DFT results

hexagonal palladium cobalt iridium germanide (PdCo<sub>2</sub>IrGe<sub>2</sub>) (space group P-6m2) | PBEsol | average DOS within approximately ±0.2 eV of the Fermi level: 1.026 states/eV per atom | spin polarization near the Fermi level: -47.27 % | largest local magnetic moment (spin contribution): 1.177 Bohr magnetons
tetragonal FeCo<sub>7</sub> intermetallic (space group P4/mmm), uniaxial strain ε = -1.5% along [100] | LDA | average DOS within approximately ±0.2 eV of the Fermi level: 1.265 states/eV per atom | spin polarization near the Fermi level: -47.48 % | largest local magnetic moment (spin contribution): 2.357 Bohr magnetons
hexagonal chromium niobium sulfide (CrNbS<sub>4</sub>) (space group P-6m2), (0001) in-plane biaxial strain of +1% | PBE (remark: doubtful) | average DOS within approximately ±0.2 eV of the Fermi level: 0.522 states/eV per atom
hexagonal Sc<sub>2</sub>PdO<sub>3</sub>S (space group P-6m2), fixed Sc<sub>2</sub>CuO<sub>3</sub>S cell | PBEsol | average DOS within approximately ±0.2 eV of the Fermi level: 0.405 states/eV per atom